First-principles data

formula	space group	system	method	remark	result
hydroxylated m-HfO2(-111) with 2.3 terminal and 2.3 bridging OH groups per nm²	-	band of the O-H stretch of OH bonded to Hf (one mode per cell) at the reacting site before the step O-H* + AlMe3 → O-AlMe2* + CH4, cell area 1.3 nm²	PBEsol	such values missed their lab check in r2SCAN+rVV10	harmonic vibrational wavenumber ν̃ 3704 1/cm
amorphous mixed oxide of indium, gallium and zinc in the atomic proportions 10:1:1	-	In atom (neighbours O at 2.08, 2.12, 2.14, 2.17 and 2.26 Å; nearest metal Zn at 2.92 Å; 2.4 Å from the defect) at an O vacancy (charge +2; the missing O was bonded to 4 In; nearest metals In at 2.1 Å, In at 2.4 Å, In at 2.4 Å, In at 2.7 Å and In at 3.6 Å)	r2SCAN	such values missed their lab check, which had only other elements; a learned potential made the glass	C_Q(¹¹⁵In) -241 MHz; asymmetry η_Q of the quadrupole coupling tensor 0.28
amorphous indium zinc oxide with an atomic In:Zn ratio of 1:2	-	Zn atom (bonded to 4 O; to 5 O without the defect; 3.59 Å from the defect) at an O vacancy (charge +2; the missing O was bonded to 2 In and 2 Zn; nearest metals In at 2.4 Å, In at 2.4 Å, Zn at 2.5 Å, Zn at 2.5 Å and Zn at 2.8 Å)	r2SCAN	such values missed their lab check; a learned potential made the glass; includes a lasting rearrangement of the glass	⁶⁷Zn C_Q 15.7 MHz; asymmetry η_Q of the quadrupole coupling tensor 0.89
hydroxylated (0001) surface of α-Al2O3 with a bridging OH density of 15.3 nm⁻²	-	C atom (in C9H24N3Zr; bonded to 2 H, N and C; one of 3 alike) of the adsorbed product of the step O-H* + Zr(NEtMe)4 → O-Zr(NEtMe)3* + HNEtMe, coverage = 0.73/nm2	r²SCAN ΔSCF on r²SCAN+rVV10 geometries	not checked against measurements; the product may have lower forms	C 1s core-level shift (CLS) vs. gas-phase TEMAZ C bonded to 2 H, N and C -1.43 eV; initial-state part of the C 1s shift (relative to C bonded to 2 H, N and C in gaseous Zr(NEtMe)4) -0.70 eV; final-state (screening) part of the C 1s shift (relative to C bonded to 2 H, N and C in gaseous Zr(NEtMe)4) -0.73 eV
substrate-free ZrO2 film 6 cation layers thick, cut parallel to the (-111) plane of the monoclinic P21/c crystal	-	beryllium doping in the outermost cation plane, 1 Be in place of Zr plus 1 O vacancy per 44 Å², bare surfaces	r²SCAN on r²SCAN+rVV10 geometries	not checked against measurements	doping energy per Be atom, wurtzite BeO source and m-ZrO2 sink 1.067 eV per Be; Δ(E_vac,near − E_vac,far) on doping (faces near to and far from the dopants) 0.26 eV
atomic H on F-precovered Ru(0001) (11.8 F/nm²)	-	surface cell area 1.02 nm²	optB88-vdW//rev-vdW-DF2	the same calculation in rev-vdW-DF2 missed its lab check on clean surfaces	formation energy referenced to gas-phase H2 0.02 eV; shift in adsorption energy vs. the clean surface (positive if weaker) 0.58 eV
SiF3–OSi(OH)3 + H3O⁺(aq) (Si–O acid hydrolysis, SiO2 cluster model)	-	with 6 extra explicit water molecules and 1 M etchant, via an associative route	ωB97M-V/SMD//B3LYP-D4	this method missed its lab check; the change with temperature is unreliable; probably too high, as the hydronium must stay beside the bond	activation free energy at 80 °C (largest rise from the reactants or any earlier minimum) 57.7 kJ/mol; log10 of the pseudo-first-order Eyring rate constant per bond in s⁻¹ at 80 °C and 1 mol/L etchant 4.3; activation free energy at 160 °C (largest rise from the reactants or any earlier minimum) 75.9 kJ/mol; log10 of the pseudo-first-order Eyring rate constant per bond in s⁻¹ at 160 °C and 1 mol/L etchant 3.8
m-ZrO2	-	Au_Zr defect, charge -2, spin 1/2, about C1 symmetry, nucleus: Zr with 7 O at 2.07 to 2.30 Å, 3.05 Å from the atom with the most spin	DD-PBE0 on HSE06 geometries	hardly checked against measurements for such a metal; the isotropic part is numerically unsure by about 3 MHz; the isotropic part lacks core polarization	isotropic component of the ⁹¹Zr hyperfine tensor 3.44 MHz
AlF3 in its bulk form	R-3c	etch reaction AlF3(s) + 3 CF3COOH(g) → Al(CF3COO)3(g) + 3 HF(g)	r²SCAN+rVV10	-	overall reaction energy, normalised to the number of atoms removed 3.35 eV
clean IrO2(110)	-	etch step *OH + *OH → *O + H2O(g) (H2O forming from OH and a neighbouring OH; once the site has reacted with 2 HCl), 1.20 nm² surface cell	RPBE//r²SCAN+rVV10	not checked against measurements; other bonds change too; the initial surface may have a lower form	E_rxn to the separated products, best site found 1.77 eV
amorphous In-Ga-Zn oxide (In:Ga:Zn = 4:1:1)	-	O atom (bonded to 3 In; to 3 In and 1 Ga without the defect; 3.03 Å from the defect) at an O vacancy with one H 3.2 Å away (charge -1; as H on metal; the missing O was bonded to 2 In, 1 Ga and 1 Zn; the metals nearest to the vacant site are Ga at 1.5 Å, In at 1.9 Å, In at 2.1 Å, Ga at 3.7 Å and In at 3.8 Å)	LAK on r²SCAN geometries	such values missed their lab check; a learned potential made the glass; it may ionize in a larger cell; metals trap two of the electrons, and in HSE06 such forms are almost never as stable as charge +1; includes a lasting rearrangement of the glass	C_Q (e²qQ/h) of ¹⁷O -4.98 MHz
a free-standing (001) film of 6 cation layers cut from monoclinic (P21/c) Hf0.5Zr0.5O2	-	Hf and Zr in alternate planes, 2×1 cell, bare, doped with 2 Nd for Hf and 1 O vacancy per 53 Å² cell, dopants in the outermost cation layer at the face with the lower vacuum level before doping	PBEsol on r²SCAN+rVV10 geometries	not checked against measurements; includes a lasting rearrangement of the host	Nd substitution energy, hexagonal Nd2O3 consumed and monoclinic HfO2 produced -0.535 eV per Nd; vacuum-level step of the doped film minus that of the undoped film (each as the originally higher-level face minus the other) 1.38 eV
amorphous indium zinc oxide with an atomic In:Zn ratio of 1:3	-	O atom (bonded to 1 In and 3 Zn; 3.68 Å from the defect) at interstitial H (charge +1; as a hydroxyl; nearest metals Zn at 2.3 Å, Zn at 2.5 Å, In at 2.6 Å, In at 2.9 Å and Zn at 2.9 Å)	r2SCAN	not checked against measurements; a learned potential made the glass; includes a lasting rearrangement of the glass; without the cell's charged background, about 0.2 eV higher per unit of positive charge; with the core hole its sign may differ	O 1s BE shift (initial state only) vs. mean O BE of the defect-free film 0.15 eV; defect-induced initial-state shift in the O 1s binding energy of the same atom 0.18 eV
amorphous SiO2 surface with a free OH density of 1.4 nm⁻²	-	one impact of a neutral 35 eV Ar atom, incidence along the surface normal, impact parameter 0.34 Å with respect to O at 0.6 Å depth and 1.46 Å with respect to Si at 1.2 Å depth, surface temperature 0 K, depth counted downward from the top host atom	r²SCAN molecular dynamics	one trajectory, not a mean; a learned potential made the glass	r(projectile–nearest atom) at t = 38.3 fs 1.98 Å; r(projectile–nearest atom) at t = 51.6 fs 2.35 Å; r(projectile–nearest atom) at t = 92.1 fs 3.04 Å; r(projectile–nearest atom) at t = 135.4 fs 2.19 Å; r(projectile–nearest atom) at t = 216.9 fs 2.67 Å; r(projectile–nearest atom) at t = 325.6 fs 2.44 Å
HfO2 on SiO2/Si(110)	-	O atom (bonded to 1 H at 0.98 Å and 2 Si at 1.73 to 1.86 Å; bonded to the added H; 0.8 Å into the amorphous SiO2 from the Si/SiO2 interface at the channel's lower face) at interstitial H (charge +1; 1.5 Å into the amorphous SiO2 from the Si/SiO2 interface at the channel's lower face) in a stack	HSE06 ΔSCF	atoms' shifts narrowly missed their lab check; one small model of the interface	defect-induced shift in the O 1s binding energy of the same atom 3.23 eV
C diffusion along the Σ17 (530)[001] symmetric tilt grain boundary in bcc Mo	-	-	RPBE	the same calculation in r2SCAN missed its lab check	E_seg relative to the most stable bulk Mo site (negative = bound) -2.02 eV
amorphous indium gallium oxide with an atomic In:Ga ratio of 1:2	-	In atom (with a share of the trapped electrons; neighbours O at 2.12, 2.15, 2.22 and 2.25 Å; nearest metal Ga at 2.64 Å; 3.7 Å from the defect) at interstitial H (charge -1; as a hydroxyl; nearest metals Ga at 2.4 Å, Ga at 2.5 Å, Ga at 2.8 Å, In at 2.9 Å and In at 3.2 Å)	r2SCAN	a learned potential made the glass; metals trap two of the electrons, and in HSE06 such forms are almost never as stable as charge +1; includes a lasting rearrangement of the glass	change in atomic-sphere s occupancy Δn_s (same atom, with the defect minus without) 0.10
interstitial H near the interface of amorphous HfO2 on monolayer WS2	-	0.4 Å into the monolayer WS2 from interface 1, bonded to 1 O at charge +1, bonded to 1 Hf at charge -1	TASK	one site in one model; one charge is only metastable; its depth differs with its charge; the same calculation in HSE06 missed its lab check	thermodynamic charge transition level ε(+1/-1) relative to the valence band maximum of monolayer WS2 2.23 eV
gaseous InHF2	-	name: difluorohydridoindium	binary-encounter-Bethe (BEB) theory on G0W0 levels//ωB97X-D3(BJ)	not checked against measurements	total cross section for ionization by electron impact at 200 eV 6.25 Å²; total cross section for ionization by electron impact at 500 eV 4.16 Å²; total cross section for ionization by electron impact at 1000 eV 2.66 Å²
single oxygen vacancy near the interface between (100)-oriented orthorhombic HfO2 and the amorphous SiO2 beneath it	-	0.3 Å from interface 1, on the orthorhombic HfO2 side	HISS	one site in one model; the same calculation in HSE06 missed its lab check	CTL (+2/0) relative to the o-HfO2 VBM 4.46 eV; CTL (0/-1) relative to the o-HfO2 VBM 5.74 eV; CTL (-1/-2) relative to the o-HfO2 VBM 5.87 eV
freestanding (001)-oriented ZrO2 thin film 6 cation layers thick, cut from the ferroelectric orthorhombic Pca2_1 phase	-	c as the polar axis, (1×2) cell, adsorbates: 2 OH⁻ (positive face) and 2 H⁺ (negative face), defects per 53 Å² cell: 2 Gd_Zr and 1 V_O, dopant site: outermost cation layer at the positive polar face	LDA on r²SCAN+rVV10 geometries	not checked against measurements; includes a lasting rearrangement of the host; sensitive to the arrangement of H	change in the vacuum level difference across the slab relative to the undoped slab (positively polarised face minus negatively polarised face) 0.06 eV
ZrO2 + 12.5 at.% Ce (cation basis), orthorhombic Pbca, antipolar	-	epitaxially strained to the (111) plane of the polar phase at -2% biaxial strain, in its own lowest-energy orientation, single Zr28Ce4O64 SQS	r2SCAN	not checked against measurements	shortest cell edge in the pseudocubic setting 5.077 Å; pseudocubic lattice parameter b_pc, with a_pc ≤ b_pc ≤ c_pc 5.125 Å; pseudocubic long-axis length 5.267 Å
amorphous gallium zinc oxide with an atomic Ga:Zn ratio of 1:2	-	O atom (of a hydroxyl; neighbours Ga at 1.92 Å (which has 4 O), Zn at 2.08 Å (4 O), Zn at 2.22 Å (5 O); H at 0.970 Å; 0.97 Å from the defect) at interstitial H (charge +1; as a hydroxyl; nearest metals Ga at 2.4 Å, Zn at 2.5 Å, Zn at 2.6 Å, Ga at 2.8 Å and Zn at 3.1 Å), 1 eV broadening, energies calibrated against the measured ZnO peak	r²SCAN with a full core hole	not checked against measurements; a learned potential made the glass	absorption cross-section at the only O K-edge peak 1.58 Mb
near-interface Ga dangling bond backed by three N, SiO2 on the polar faces of GaN	-	0.7 Å into the GaN from interface 1, the Ga face, (0001), of GaN against SiO2, total charge 0, reaction: among the atoms of Ga-H + HCl, a step that breaks Ga-H and O-H and forms Ga-Cl and H-H	r2SCAN	one path at one site in one model; a more direct path may be much lower; not checked against measurements	activation barrier in the forward direction 0.41 eV; reverse barrier 0.55 eV
Ti–O bond cleavage in Ti(OH)3-OTi(OH)3 (TiO2 cluster model) by acetic acid in aqueous solution	-	microsolvated by 3 extra waters, 1 mol/L etchant, metal binds the entering ligand first	r²SCAN-D4/SMD//B3LYP-D4	this method missed its lab check; the change with temperature is unreliable; rough, as its top isn't a saddle; B3LYP-D4 and ωB97M-V disagree, so the saddle may be misplaced; the metal has fewer neighbors than in many solids, so may react far more easily than its film; the metal may hold too few waters; ωB97M-V's barriers on metals are below measured ones; forms with a further bridge, which can be much lower, were left out	log10 of the pseudo-first-order Eyring rate constant per bond in s⁻¹ at 80 °C and 1 mol/L etchant 5.5
amorphous indium gallium oxide with an atomic In:Ga ratio of 1:5	-	In atom (bonded to 5 O; to 6 O without the defect; 2.19 Å from the defect) at an O vacancy (charge 0; the missing O was bonded to 1 In and 2 Ga; nearest metals Ga at 1.5 Å, Ga at 1.7 Å, In at 2.2 Å, Ga at 3.5 Å and Ga at 3.6 Å)	r2SCAN	such values missed their lab check, which had only other elements; a learned potential made the glass	C_Q(¹¹⁵In) -185 MHz; asymmetry η_Q of the quadrupole coupling tensor 0.35
amorphous gallium zinc oxide with an atomic Ga:Zn ratio of 1:5	-	O atom (neighbours Zn at 1.95 Å (which has 4 O), Zn at 1.95 Å (4 O), Zn at 1.98 Å (4 O), Zn at 2.06 Å (5 O)), melt-quench model no. 2, without defects, 1 eV smearing, energy calibration from the experimental ZnO peak position	r²SCAN with half a core hole	such values missed their lab check; a learned potential made the glass	photon energy at which the O K-edge absorption cross section first reaches 0.25 Mb 531.86 eV; intensity-weighted mean energy of the O K-edge absorption (528–548 eV) 538.90 eV; 1st peak energy in O K-XANES (of 3 peaks) 534.6 eV; O K-edge XAS peak position (peak 2 of 3) 537.3 eV; O K-edge absorption peak energy (3rd of 3 peaks) 541.9 eV
diffusion of subsurface F toward the Si-terminated IrSi(011) surface	-	with b < a < c, the weakest-bound member of an adsorbed layer of F at 5.1 atoms/nm² (4 per cell), the others staying on the surface, from the most stable site 2.15–4.3 Å beneath the surface to the most stable site in the first 2.15 Å beneath it	RPBE on rescaled rev-vdW-DF2 geometries	not checked against measurements; a whole plane shifted sideways, so it may depend on the slab's size	overall classical barrier height (ZPE excluded) 0.62 eV
Si(100)-(2×1), with one I on each dimer atom	-	etch step (*Si)2(*SiI)SiI → the surface without it + SiI2(g) (SiI2 leaving, with its neighbour's I), 1.18 nm² cell	r²SCAN+rVV10	this method missed its lab check on desorption; a ligand bridges two atoms, which the equation doesn't show; for the first to leave a perfect terrace; includes the strain of a crowded layer; the product is barely a minimum	desorption energy of the gaseous reaction product 0.76 eV
2H-phase MoTe2 (P63/mmc) with 3.12% Re-for-Mo substitution (dopant concentration 4.1×10²⁰ cm⁻³)	-	3D bulk layered phase, charge-neutral ordered dopants, undoped r2SCAN+rVV10 cell, mm2 dopant site, no spin-orbit	TASK on r²SCAN+rVV10 geometries	not checked against measurements; another form is close in energy, and other methods may prefer it	doping-induced valence band edge shift (aligned at the host cores) -0.012 eV; spectral weight P_Km(k) of the valence band edge state 93 %; Re-projected weight of the valence-band edge 2.8 %; valence band edge spin splitting (minority minus majority) 0.037 eV; shift of the conduction band minimum on doping, referenced to the host atomic cores -0.026 eV; retained spectral weight at the conduction band minimum (CBM) 78 %
GaN	-	nearest-neighbor Mn_Ga–v_Ga pair, charge 0, spin 5/2, about Cs symmetry, nucleus: N with 1 Mn at 1.72 Å and 2 Ga at 1.95 Å, 1.72 Å from the atom with the most spin	HSE06	may be spin-contaminated	¹⁴N Fermi contact hyperfine constant -5.34 MHz; ¹⁴N dipolar HFCC A_dip (A∥ = A_iso + 2A_dip) -2.30 MHz; ¹⁴N nuclear quadrupole coupling constant -1.31 MHz; asymmetry of the EFG tensor 0.66; site spin magnetisation (Voronoi-cell integration) -0.341 electrons; s-projected spin magnetization within the atom's PAW sphere -0.014 electrons
gaseous V(tBu)Cl3	-	name: (tert-butyl)trichlorovanadium	r²SCAN-D4//ωB97X-D3(BJ)	not checked against measurements	electron affinity (vertical) 2.20 eV; adiabatic electron affinity including structural rearrangement of the anion 2.83 eV; vertical detachment energy of the isomerized anion 3.20 eV